Relaxed structures from a DFT study of W on Hf's site near the interface of monoclinic HfO2(001) on amorphous SiO2

They can include metastable forms and reference structures, such as a clean host or a free molecule. Learned potentials proposed many of the starting structures, and made any amorphous part.

A periodic cell (Hf49O178Si39W, charge -2, net moment 2 μB), relaxed in HSE06:
267
Lattice="11.4649 0 0 0.1224 11.5557 0 0 0 26.6217" pbc="T T T"
O 10.482 1.824 0.096
O 0.483 4.033 0.093
O 1.001 6.628 0.069
O 7.881 8.811 0.11
O 3.389 11.229 0.067
O 6.165 3.718 0.202
O 2.925 8.48 0.199
O 2.752 2.258 0.51
O 0.636 9.23 0.527
O 7.465 0.291 0.569
O 9.583 5.324 0.568
Hf 5.713 11.362 0.658
O 6.05 6.184 0.82
W 4.052 6.97 0.988
Hf 9.953 9.007 0.973
Hf 0.768 2.218 1.232
Hf 7.532 4.649 1.151
Hf 9.073 0.891 1.425
Hf 4.66 3.163 1.356
Hf 0.127 5.594 1.593
Hf 6.685 7.862 1.622
Hf 2.397 10.056 1.568
O 1.182 0.292 1.789
O 8.277 2.775 1.835
O 3.739 4.971 1.797
O 5.884 9.781 1.904
O 10.617 7.372 2.006
O 5.45 1.456 2.355
O 10.107 10.739 2.39
O 0.924 3.767 2.543
O 7.821 6.161 2.627
O 3.307 8.346 2.624
O 10.818 1.765 2.75
O 8.598 8.701 2.707
O 6.245 4.069 2.793
O 3.828 10.967 2.791
O 1.58 6.268 2.885
O 3.493 2.841 3.207
O 8.114 0.595 3.279
O 10.369 5.151 3.29
O 1.243 9.732 3.284
Hf 7.158 2.366 3.629
Hf 2.686 4.678 3.6
O 5.945 7.603 3.556
Hf 0.333 11.554 3.636
Hf 9.471 6.994 3.694
Hf 4.859 9.353 3.711
Hf 3.98 1.061 4.005
Hf 10.883 3.391 4.147
Hf 1.78 7.919 4.134
Hf 8.661 10.315 4.053
Hf 6.347 5.707 4.183
O 1.935 0.795 4.415
O 8.869 3.06 4.527
O 4.341 5.406 4.52
O 6.666 10.062 4.468
O 11.23 7.599 4.58
O 5.866 1.349 5.027
O 10.54 10.56 5.041
O 1.319 3.665 5.112
O 8.243 5.946 5.196
O 3.666 8.262 5.189
O 11.159 1.474 5.341
O 4.388 10.735 5.343
O 6.616 3.801 5.375
O 2.082 6.114 5.441
O 8.946 8.409 5.379
O 3.605 2.063 5.897
O 1.377 8.998 5.932
O 8.292 11.327 5.92
O 10.517 4.383 5.99
O 5.976 6.606 6.088
Hf 1.604 1.765 6.25
Hf 8.502 4.077 6.332
Hf 10.865 8.638 6.315
Hf 6.298 10.989 6.264
Hf 3.949 6.378 6.367
Hf 9.911 0.433 6.686
Hf 5.328 2.765 6.686
Hf 3.124 9.673 6.725
Hf 0.799 5.079 6.763
Hf 7.72 7.364 6.789
O 2.152 11.469 7.047
O 8.988 2.249 7.145
O 6.729 9.147 7.113
O 4.38 4.543 7.153
O 11.322 6.868 7.24
O 10.889 10.305 7.645
O 6.225 1.077 7.657
O 1.669 3.377 7.723
O 8.591 5.671 7.811
O 4.015 7.984 7.788
O 4.8 10.544 7.931
O 0.117 1.313 7.952
O 7.037 3.647 7.99
O 9.371 8.211 8.044
O 2.468 5.936 8.052
O 8.834 0.095 8.521
O 4.291 2.439 8.535
O 2.023 9.32 8.513
O 11.176 4.724 8.636
O 6.68 7.053 8.704
Hf 7.925 1.887 8.88
Hf 5.684 8.825 8.921
Hf 1.103 11.13 8.85
Hf 3.337 4.216 8.954
Hf 10.253 6.523 9.051
Hf 4.722 0.612 9.265
Hf 9.396 9.854 9.338
Hf 0.177 2.907 9.357
Hf 7.122 5.219 9.422
Hf 2.508 7.572 9.434
O 2.725 0.263 9.672
O 7.413 9.544 9.737
O 9.653 2.451 9.878
O 5.114 4.905 9.865
O 0.546 7.126 9.924
O 11.268 10.141 10.202
O 6.601 0.848 10.251
O 2.033 3.183 10.311
O 8.97 5.398 10.429
O 4.433 7.745 10.403
O 0.482 1 10.55
O 7.35 3.301 10.528
O 5.156 10.234 10.512
O 2.844 5.602 10.635
O 9.711 7.915 10.747
O 4.335 1.631 11.068
O 2.121 8.852 11.112
O 8.984 10.963 11.14
O 11.268 3.882 11.261
Hf 2.342 1.212 11.508
O 6.726 6.134 11.538
Hf 9.234 3.64 11.575
Hf 4.725 5.938 11.606
Hf 7.082 10.454 11.592
Hf 0.133 8.262 11.7
Hf 6.148 2.205 11.777
Hf 10.77 11.539 11.817
Hf 3.861 9.473 11.886
Hf 1.574 4.591 12.013
Hf 8.437 7.031 12.366
O 7.559 8.764 12.387
O 3.042 11.153 12.36
O 5.027 3.854 12.491
O 1.477 6.883 12.568
O 11.035 9.85 12.716
O 9.649 1.644 12.807
O 2.554 2.89 12.845
O 7.21 0.675 12.878
O 7.628 3.075 13.038
O 4.012 7.733 13.012
O 9.376 4.933 13.104
O 5.475 10.498 13.085
O 0.688 0.645 13.166
O 10.506 7.069 13.186
O 3.31 5.399 13.261
Si 4.012 3.1 13.528
O 4.789 1.594 13.604
Si 8.256 1.706 13.635
Si 2.732 6.884 13.577
O 0.508 4.785 13.657
Si 10.617 5.578 13.933
Si 5.037 0.045 14.22
O 1.607 9.797 14.27
O 8.095 6.921 14.369
Si 0.816 11.251 14.457
O 3.907 3.51 15.046
O 2.316 7.381 15.067
O 3.931 11.04 15.068
O 10.789 10.983 15.09
O 8.195 1.679 15.263
O 6.134 0.238 15.384
O 10.447 5.368 15.541
Si 1.625 8.77 15.532
O 8.97 9.079 15.624
O 1.508 0.374 15.713
Si 8.237 7.622 15.786
O 11.547 8.607 15.961
Si 10.372 9.734 16.04
Si 6.893 1.371 16.225
Si 2.9 11.1 16.286
O 6.778 7.801 16.441
O 5.997 2.719 16.453
Si 4.602 3.563 16.483
O 2.466 9.572 16.673
O 4.763 5.137 16.786
O 9.029 6.833 16.993
Si 10.271 5.811 17.077
O 3.518 2.942 17.495
O 10.296 10.268 17.547
O 3.409 0.295 17.556
O 0.147 6.549 17.601
O 7.227 0.749 17.681
O 4.576 7.687 17.665
Si 6.092 8.28 17.802
Si 4.194 6.129 17.936
O 6.352 9.864 17.873
O 2.615 5.98 18.137
O 10.045 4.632 18.212
Si 3.081 1.664 18.36
O 1.512 1.682 18.702
Si 7.059 11.058 18.703
Si 1.2 6.356 18.799
Si 10.096 10.557 19.106
O 6.636 7.668 19.213
O 4.965 5.635 19.261
O 8.493 10.671 19.369
O 10.759 0.357 19.47
O 3.998 1.707 19.668
Si 10.716 4.35 19.695
O 0.649 5.17 19.746
O 1.339 7.706 19.651
O 5.971 11.368 19.849
Si 0.411 1.444 19.87
O 11.048 2.811 20.006
O 10.771 9.374 19.987
Si 6.119 6.404 20.08
O 7.36 5.424 20.331
Si 0.762 8.902 20.546
O 1.847 10.113 20.467
Si 4.849 0.776 20.667
O 9.768 4.817 20.915
O 1.221 0.981 21.211
O 5.872 1.719 21.461
O 5.424 6.791 21.494
O 3.841 11.534 21.537
Si 8.312 4.994 21.567
Si 2.239 11.22 21.604
O 5.181 4.169 21.981
O 0.632 8.453 22.092
O 7.718 3.59 22.174
Si 6.216 2.987 22.383
Si 5.012 5.667 22.595
O 8.312 6.192 22.667
O 1.786 10.586 23.033
O 3.554 5.826 23.192
Si 0.824 9.311 23.461
O 6.047 5.76 23.823
O 5.987 2.403 23.875
O 10.844 9.81 23.938
Si 7.412 6.572 23.989
O 7.109 8.127 24.241
O 10.147 0.684 24.329
O 11.338 2.967 24.424
O 3.422 1.406 24.528
O 1.743 4.792 24.516
O 8.33 10.339 24.468
O 1.436 8.417 24.645
Si 3.285 5.21 24.697
O 10.673 5.441 24.777
Si 9.845 10.734 24.8
Si 4.732 2.358 24.881
O 4.114 3.832 24.945
Si 0.35 4.363 25.121
Si 11.113 1.596 25.214
O 8.152 5.954 25.28
Si 7.289 9.381 25.286
O 1.115 1.016 25.701
O 5.96 10.192 25.654
O 3.724 6.227 25.794
Si 9.677 6.192 25.806
Si 2.764 1.038 25.982
O 10.055 7.727 25.98
Si 1.426 8.101 26.242
O 5.035 1.639 26.31
O 10.006 10.716 26.402

A periodic cell (Hf49O178Si39W, charge -3, net moment 3 μB), relaxed in HSE06:
267
Lattice="11.4649 0 0 0.1224 11.5557 0 0 0 26.6217" pbc="T T T"
O 0.963 6.58 0.016
O 3.483 11.178 0.045
O 10.566 1.797 0.088
O 0.568 3.983 0.096
O 8.023 8.865 0.138
O 2.99 8.305 0.169
O 6.256 4.103 0.279
O 2.817 2.159 0.533
O 9.722 5.258 0.514
O 0.719 9.194 0.509
W 4.122 6.497 0.569
O 7.511 0.213 0.682
Hf 5.734 11.351 0.699
Hf 10.022 8.97 0.958
Hf 0.844 2.179 1.237
Hf 7.839 4.473 1.249
Hf 9.188 0.776 1.41
Hf 4.79 3.19 1.38
O 3.477 4.74 1.623
Hf 0.196 5.559 1.58
Hf 6.716 7.868 1.591
Hf 2.473 9.963 1.556
O 1.234 0.242 1.773
O 8.4 2.672 1.811
O 5.83 9.68 1.871
O 10.662 7.327 1.983
O 5.446 6.265 2.06
O 5.546 1.44 2.393
O 7.916 6.168 2.416
O 10.17 10.675 2.394
O 0.936 3.717 2.564
O 10.87 1.713 2.741
O 3.301 8.478 2.746
O 8.647 8.681 2.683
O 3.903 11.012 2.747
O 6.387 3.967 2.804
O 1.614 6.255 2.892
O 3.611 2.838 3.233
O 10.361 5.097 3.236
O 1.218 9.7 3.25
O 8.244 0.577 3.31
Hf 2.663 4.617 3.582
Hf 0.38 11.511 3.616
Hf 7.178 2.274 3.681
Hf 9.487 6.967 3.658
O 6.194 7.809 3.736
Hf 4.887 9.35 3.75
Hf 4.014 1.036 4.005
Hf 6.227 5.791 3.969
Hf 10.897 3.352 4.136
Hf 1.814 7.916 4.128
Hf 8.689 10.281 4.053
O 1.965 0.789 4.41
O 6.68 10.241 4.414
O 8.895 3.035 4.508
O 4.296 5.396 4.483
O 11.226 7.59 4.564
O 5.881 1.318 5.061
O 1.341 3.649 5.104
O 8.213 5.929 5.079
O 10.564 10.553 5.05
O 3.694 8.231 5.233
O 11.182 1.472 5.348
O 6.617 3.742 5.369
O 8.945 8.404 5.359
O 4.384 10.719 5.358
O 2.067 6.114 5.457
O 3.62 2.042 5.915
O 1.385 9.003 5.92
O 10.52 4.393 5.952
O 5.954 6.545 6.048
O 8.32 11.288 5.96
Hf 1.624 1.754 6.247
Hf 8.477 4.093 6.266
Hf 10.863 8.638 6.29
Hf 6.319 11.001 6.262
Hf 3.948 6.366 6.357
Hf 9.929 0.438 6.68
Hf 5.338 2.768 6.684
Hf 0.792 5.078 6.747
Hf 7.677 7.34 6.695
Hf 3.129 9.658 6.73
O 8.981 2.258 7.128
O 6.691 9.122 7.064
O 2.153 11.46 7.056
O 4.362 4.526 7.151
O 11.322 6.87 7.23
O 10.895 10.303 7.649
O 6.231 1.078 7.669
O 1.665 3.373 7.724
O 8.577 5.685 7.743
O 4.007 7.969 7.804
O 4.801 10.542 7.94
O 0.121 1.311 7.961
O 7.033 3.655 7.978
O 9.361 8.218 8.023
O 2.459 5.93 8.058
O 8.851 0.108 8.531
O 2.018 9.314 8.515
O 4.296 2.439 8.557
O 11.161 4.722 8.619
O 6.67 7.048 8.669
Hf 1.1 11.124 8.849
Hf 7.929 1.893 8.859
Hf 3.329 4.212 8.946
Hf 5.684 8.816 8.9
Hf 10.238 6.531 9.015
Hf 4.72 0.608 9.265
Hf 0.171 2.912 9.348
Hf 9.393 9.851 9.317
Hf 7.116 5.221 9.375
Hf 2.5 7.564 9.427
O 2.722 0.26 9.682
O 7.406 9.554 9.716
O 9.65 2.455 9.878
O 5.11 4.918 9.855
O 0.526 7.135 9.911
O 11.259 10.134 10.205
O 6.598 0.85 10.252
O 2.024 3.182 10.319
O 8.957 5.386 10.374
O 4.429 7.746 10.406
O 7.339 3.306 10.513
O 5.151 10.232 10.509
O 0.477 1 10.553
O 2.834 5.602 10.63
O 9.69 7.913 10.749
O 4.332 1.619 11.085
O 2.11 8.857 11.108
O 8.975 10.963 11.136
O 11.257 3.899 11.252
Hf 2.336 1.216 11.511
Hf 9.22 3.663 11.548
O 6.726 6.153 11.542
Hf 4.726 5.948 11.587
Hf 7.069 10.474 11.573
Hf 0.114 8.274 11.683
Hf 6.144 2.217 11.764
Hf 10.757 11.546 11.809
Hf 3.847 9.482 11.878
Hf 1.566 4.596 12.003
Hf 8.415 7.06 12.38
O 7.541 8.789 12.392
O 3.023 11.156 12.373
O 5.021 3.862 12.474
O 1.457 6.888 12.55
O 11.028 9.861 12.717
O 9.641 1.65 12.806
O 7.198 0.691 12.873
O 2.549 2.901 12.859
O 7.624 3.091 13.026
O 3.991 7.757 13.018
O 9.357 4.969 13.077
O 5.46 10.518 13.078
O 0.669 0.65 13.173
O 3.3 5.414 13.241
O 10.488 7.099 13.203
Si 4.013 3.124 13.528
O 4.774 1.613 13.63
Si 8.247 1.721 13.624
O 0.49 4.799 13.647
Si 2.712 6.894 13.558
Si 10.601 5.596 13.918
Si 5.022 0.055 14.219
O 1.587 9.79 14.268
O 8.045 6.95 14.389
Si 0.792 11.241 14.451
O 3.959 3.601 15.032
O 2.284 7.367 15.054
O 3.922 11.044 15.076
O 10.767 10.978 15.094
O 8.177 1.695 15.255
O 6.127 0.232 15.381
O 10.416 5.37 15.524
Si 1.601 8.758 15.523
O 1.486 0.357 15.713
O 8.944 9.084 15.658
Si 8.199 7.633 15.814
O 11.525 8.602 15.961
Si 10.355 9.734 16.05
Si 6.884 1.367 16.22
Si 2.878 11.082 16.284
O 5.975 2.702 16.474
Si 4.59 3.56 16.497
O 6.762 7.828 16.513
O 2.451 9.551 16.663
O 4.779 5.104 16.91
O 8.996 6.817 16.999
Si 10.241 5.799 17.063
O 3.453 2.898 17.424
O 3.367 0.261 17.574
O 0.108 6.547 17.595
O 10.298 10.271 17.558
O 7.234 0.742 17.671
O 4.533 7.683 17.672
Si 6.032 8.307 17.853
O 6.267 9.899 17.916
Si 4.155 6.134 17.998
O 2.568 5.968 18.124
O 10.025 4.605 18.182
Si 3.034 1.649 18.34
O 1.467 1.671 18.696
Si 7.032 11.079 18.717
Si 1.159 6.354 18.794
Si 10.07 10.55 19.116
O 6.525 7.739 19.299
O 4.851 5.719 19.385
O 8.464 10.649 19.361
O 10.714 0.359 19.487
O 3.961 1.739 19.637
O 1.309 7.705 19.64
Si 10.672 4.344 19.68
O 0.601 5.172 19.742
Si 0.375 1.441 19.875
O 5.989 11.465 19.88
O 11.019 2.812 20.009
O 10.746 9.371 19.998
Si 6.021 6.481 20.194
O 7.283 5.511 20.371
Si 0.742 8.9 20.549
O 1.824 10.113 20.453
Si 4.814 0.844 20.671
O 9.696 4.821 20.864
O 1.191 0.975 21.21
O 3.691 0.002 21.508
O 5.759 1.833 21.491
Si 8.268 5.045 21.568
O 5.373 6.859 21.625
Si 2.22 11.217 21.593
O 5.079 4.265 22.116
O 0.629 8.448 22.091
O 7.648 3.65 22.155
Si 6.144 3.081 22.431
O 8.363 6.228 22.672
Si 4.995 5.76 22.782
O 1.8 10.571 23.022
O 3.641 6.041 23.533
Si 0.845 9.291 23.472
O 6.023 2.468 23.917
O 6.157 5.762 23.888
Si 7.498 6.611 24.026
O 10.877 9.805 23.96
O 7.226 8.174 24.223
O 10.191 0.683 24.325
O 11.435 2.938 24.417
O 8.369 10.367 24.519
O 3.562 1.407 24.62
O 1.867 4.744 24.555
O 1.473 8.386 24.629
O 10.769 5.399 24.738
Si 9.885 10.741 24.821
Si 4.809 2.427 24.977
Si 3.334 5.338 25.047
O 4.195 3.891 25.104
Si 0.458 4.335 25.119
Si 11.184 1.573 25.202
O 8.261 5.977 25.288
Si 7.33 9.378 25.338
O 1.177 0.937 25.647
O 6.04 10.271 25.672
Si 9.799 6.175 25.772
Si 2.796 0.977 25.993
O 10.143 7.716 25.951
Si 1.485 8.039 26.232
O 5.255 1.773 26.405
O 10.088 10.741 26.425
O 5.706 7.561 26.587

A periodic cell (Hf49O178Si39W, charge -4, net moment 2 μB), relaxed in HSE06:
267
Lattice="11.4649 0 0 0.1224 11.5557 0 0 0 26.6217" pbc="T T T"
O 0.958 6.584 0.014
O 3.483 11.183 0.046
O 10.572 1.794 0.092
O 0.563 3.989 0.101
O 8.022 8.869 0.139
O 2.988 8.308 0.168
O 6.258 4.112 0.274
O 2.806 2.165 0.523
O 9.716 5.265 0.511
O 0.717 9.199 0.514
W 4.126 6.501 0.569
O 7.51 0.217 0.687
Hf 5.73 11.361 0.716
Hf 10.018 8.978 0.967
Hf 0.843 2.187 1.249
Hf 7.836 4.481 1.253
Hf 9.186 0.784 1.421
Hf 4.794 3.203 1.391
O 3.477 4.746 1.621
Hf 0.194 5.567 1.59
Hf 6.715 7.873 1.598
Hf 2.472 9.972 1.565
O 1.233 0.251 1.774
O 8.401 2.68 1.806
O 5.83 9.686 1.872
O 10.657 7.332 1.98
O 5.45 6.268 2.053
O 5.545 1.445 2.39
O 7.916 6.175 2.417
O 10.168 10.68 2.392
O 0.934 3.725 2.568
O 10.866 1.72 2.746
O 3.3 8.488 2.747
O 8.644 8.687 2.685
O 3.907 11.022 2.743
O 6.383 3.972 2.8
O 1.615 6.264 2.889
O 3.612 2.85 3.235
O 10.364 5.107 3.24
O 8.246 0.588 3.316
O 1.219 9.714 3.253
Hf 2.659 4.629 3.596
Hf 0.377 11.522 3.631
Hf 7.177 2.285 3.692
Hf 9.485 6.976 3.67
O 6.188 7.814 3.732
Hf 4.887 9.36 3.76
Hf 4.011 1.046 4.016
Hf 6.231 5.796 3.981
Hf 10.895 3.36 4.15
Hf 1.813 7.926 4.137
Hf 8.686 10.288 4.067
O 1.963 0.801 4.407
O 6.677 10.252 4.412
O 8.893 3.048 4.503
O 4.297 5.411 4.473
O 11.226 7.604 4.559
O 5.883 1.33 5.058
O 1.343 3.662 5.102
O 8.213 5.94 5.078
O 10.564 10.567 5.051
O 3.694 8.245 5.231
O 11.182 1.483 5.352
O 6.616 3.756 5.357
O 2.071 6.123 5.448
O 8.947 8.415 5.358
O 4.382 10.732 5.356
O 3.62 2.043 5.916
O 1.385 9.008 5.922
O 10.52 4.391 5.961
O 5.954 6.551 6.043
O 8.32 11.28 5.97
Hf 1.623 1.763 6.261
Hf 8.472 4.088 6.285
Hf 10.861 8.649 6.302
Hf 6.314 11.01 6.276
Hf 3.947 6.376 6.363
Hf 9.92 0.458 6.701
Hf 5.344 2.779 6.693
Hf 7.675 7.351 6.707
Hf 3.13 9.669 6.741
Hf 0.79 5.094 6.757
O 8.955 2.252 7.115
O 4.35 4.53 7.128
O 6.687 9.133 7.052
O 2.149 11.467 7.05
O 11.319 6.882 7.221
O 6.227 1.083 7.666
O 1.663 3.384 7.716
O 8.583 5.688 7.74
O 10.895 10.309 7.653
O 4.007 7.977 7.8
O 4.8 10.547 7.939
O 0.126 1.32 7.962
O 7.026 3.663 7.96
O 2.46 5.943 8.048
O 9.361 8.227 8.02
O 2.02 9.325 8.517
O 8.872 0.13 8.556
O 4.3 2.457 8.553
O 11.188 4.755 8.626
O 6.674 7.077 8.65
Hf 7.916 1.905 8.909
Hf 3.333 4.226 8.947
Hf 5.684 8.828 8.908
Hf 1.097 11.137 8.859
Hf 10.231 6.54 9.034
Hf 4.731 0.625 9.274
Hf 9.402 9.858 9.331
Hf 0.18 2.934 9.357
Hf 7.128 5.238 9.377
Hf 2.5 7.57 9.433
O 2.724 0.266 9.671
O 7.414 9.566 9.706
O 9.655 2.553 9.784
O 5.084 4.981 9.811
O 0.525 7.152 9.909
O 6.602 0.815 10.236
O 11.275 10.143 10.214
O 2.053 3.181 10.313
O 8.954 5.45 10.397
O 4.422 7.759 10.401
O 7.245 3.434 10.481
O 5.159 10.229 10.515
O 0.477 1.011 10.56
O 2.81 5.611 10.631
O 9.701 7.946 10.739
O 4.362 1.599 11.086
O 2.113 8.852 11.113
O 8.994 10.951 11.15
O 11.268 3.855 11.259
Hf 2.369 1.216 11.5
Hf 9.154 3.56 11.545
O 6.705 6.166 11.522
Hf 4.72 5.931 11.581
Hf 7.083 10.461 11.586
Hf 0.121 8.276 11.688
Hf 6.237 2.205 11.77
Hf 10.769 11.552 11.83
Hf 3.86 9.472 11.879
Hf 1.555 4.573 12.003
Hf 8.428 7.014 12.329
O 7.551 8.76 12.365
O 3.025 11.145 12.361
O 5.045 3.872 12.451
O 1.449 6.892 12.567
O 11.05 9.863 12.734
O 7.231 0.626 12.934
O 9.674 1.634 12.872
O 2.575 2.888 12.856
O 3.993 7.744 13.019
O 7.596 3.078 13.14
O 9.327 4.947 13.054
O 5.465 10.493 13.09
O 0.687 0.645 13.19
O 3.293 5.402 13.24
O 10.479 7.075 13.183
Si 4.053 3.113 13.497
O 4.809 1.604 13.625
O 0.479 4.782 13.646
Si 2.714 6.882 13.557
Si 8.259 1.692 13.657
Si 10.573 5.562 13.887
Si 5.045 0.053 14.215
O 1.602 9.78 14.278
O 8.035 6.93 14.363
Si 0.799 11.228 14.456
O 3.999 3.591 15.007
O 2.3 7.353 15.062
O 10.777 10.962 15.109
O 3.924 11.061 15.065
O 8.2 1.651 15.298
O 6.12 0.214 15.412
O 10.396 5.345 15.505
Si 1.621 8.744 15.527
O 8.96 9.056 15.637
O 1.484 0.337 15.734
Si 8.197 7.612 15.781
O 11.547 8.592 15.979
Si 10.363 9.71 16.047
Si 6.892 1.347 16.236
Si 2.891 11.071 16.277
O 5.986 2.687 16.495
Si 4.602 3.543 16.479
O 6.765 7.831 16.495
O 2.481 9.535 16.663
O 4.776 5.086 16.912
Si 10.226 5.778 17.038
O 8.983 6.798 16.983
O 3.451 2.881 17.398
O 3.374 0.243 17.579
O 0.095 6.522 17.58
O 10.273 10.233 17.562
O 7.228 0.73 17.698
O 4.538 7.665 17.666
Si 6.039 8.29 17.84
O 6.265 9.881 17.932
Si 4.149 6.119 17.99
O 2.561 5.964 18.12
O 10.011 4.59 18.171
Si 3.039 1.639 18.324
O 1.472 1.664 18.689
Si 7.026 11.064 18.731
Si 1.145 6.342 18.779
Si 10.06 10.536 19.114
O 6.533 7.71 19.283
O 4.836 5.707 19.385
O 8.457 10.636 19.381
O 10.71 0.349 19.464
O 3.965 1.738 19.624
O 1.287 7.694 19.631
Si 10.661 4.333 19.665
O 0.59 5.161 19.732
Si 0.37 1.431 19.856
O 5.981 11.447 19.896
O 11.012 2.801 19.995
O 10.741 9.37 20.012
Si 6.015 6.463 20.184
O 7.271 5.486 20.366
Si 0.737 8.889 20.548
O 1.824 10.099 20.45
Si 4.808 0.843 20.666
O 9.688 4.808 20.856
O 1.175 0.963 21.197
O 3.679 0.008 21.503
O 5.751 1.835 21.485
Si 8.262 5.037 21.564
O 5.373 6.854 21.616
Si 2.211 11.211 21.585
O 5.078 4.264 22.118
O 0.631 8.438 22.092
O 7.646 3.644 22.161
Si 6.14 3.077 22.433
O 8.355 6.23 22.657
Si 4.993 5.761 22.779
O 1.793 10.568 23.015
O 3.638 6.045 23.526
Si 0.838 9.29 23.471
O 6.019 2.461 23.917
O 6.156 5.77 23.884
O 10.868 9.809 23.946
Si 7.497 6.619 24.019
O 7.224 8.181 24.219
O 10.187 0.686 24.325
O 11.437 2.939 24.424
O 8.364 10.371 24.518
O 3.561 1.409 24.621
O 1.865 4.748 24.555
O 1.466 8.393 24.633
O 10.769 5.402 24.738
Si 9.88 10.742 24.82
Si 4.805 2.43 24.981
Si 3.333 5.342 25.045
O 4.197 3.898 25.083
Si 0.457 4.338 25.126
Si 11.186 1.57 25.206
O 8.267 5.983 25.274
Si 7.324 9.383 25.343
O 1.176 0.92 25.627
O 6.039 10.281 25.677
Si 9.8 6.183 25.772
O 10.142 7.724 25.947
Si 2.79 0.978 25.993
Si 1.482 8.044 26.238
O 5.252 1.785 26.41
O 10.09 10.74 26.42
O 5.708 7.569 26.586
